Q: What does DFT (r2SCAN) give for IrLi<sub>2</sub>NaCl<sub>6</sub> [R3]?
A: The spin-orbit-corrected cohesive energy E$_{coh}$ is 3.33 eV atom⁻¹.

Task: estimate the DFT (r2SCAN) result for Rb4HfO4 [P-1].
Answer: spin-orbit-corrected cohesive energy E$_{coh}$ 4.49 eV atom⁻¹

Task: estimate the DFT (r2SCAN) result for CaTa$_{2}$O$_{6}$ (calcium metatantalate) [P$\bar{3}$1m].
Answer: spin-orbit-corrected cohesive energy E$_{coh}$ 7.04 eV atom⁻¹

Task: estimate the r²SCAN+rVV10 result for HfOSCl$_{6}$ [P2$_{1}$/c].
Answer: spin-orbit-corrected cohesive energy E$_{coh}$ 3.74 eV atom⁻¹

Task: estimate the r²SCAN+rVV10 result for the rubidium sodium tantalum chloride RbNaTaCl$_{6}$ [P$\bar{3}$1c].
Answer: spin-orbit-corrected cohesive energy E$_{coh}$ 3.81 eV atom⁻¹

Task: estimate the DFT (r2SCAN) result for Hf$_{2}$ON$_{2}$ [P1].
Answer: spin-orbit-corrected cohesive energy E$_{coh}$ 7.36 eV atom⁻¹

Task: estimate the DFT (r2SCAN) result for the rhodium iridium oxide Rh$_{2}$IrO$_{6}$ [P4$_{2}$/mnm].
Answer: spin-orbit-corrected cohesive energy E$_{coh}$ 4.77 eV atom⁻¹

Task: estimate the DFT (r2SCAN) result for the zinc chromium iridium oxide ZnCrIrO$_{6}$ [P4$_{2}$nm].
Answer: spin-orbit-corrected cohesive energy E$_{coh}$ 4.53 eV atom⁻¹

Task: estimate the DFT (r2SCAN) result for the Nb-V-W-Ru compound NbVWRu [F$\bar{4}$3m].
Answer: spin-orbit-corrected cohesive energy E$_{coh}$ 6.34 eV atom⁻¹

Task: estimate the DFT (r2SCAN) result for the calcium osmium fluoride CaOsF$_{6}$ [R$\bar{3}$].
Answer: spin-orbit-corrected cohesive energy E$_{coh}$ 4.66 eV atom⁻¹

Q: What does DFT (r2SCAN) give for the vanadium platinum silicide VPtSi [Pnma]?
A: The spin-orbit-corrected cohesive energy E$_{coh}$ is 5.59 eV atom⁻¹.

Q: What does DFT (r2SCAN) give for the magnesium platinum oxide Mg$_{2}$Pt$_{3}$O$_{8}$ [R$\bar{3}$m]?
A: The spin-orbit-corrected cohesive energy E$_{coh}$ is 4.56 eV atom⁻¹.